K4Cu2SbBi in Amm2 by PET-OMAD-S (machine-learned potential) => incompressibility 17 GPa
Sr2CaP4 in Fdd2 by MACE-MPA-0 (machine-learned potential) => incompressibility 50 GPa
Hf3Zr3In8 in Amm2 by PET-MAD-S 1.6 (machine-learned potential) => incompressibility 81 GPa
Fe11Co in P-6m2 by HSE06 hybrid DFT => incompressibility 327 GPa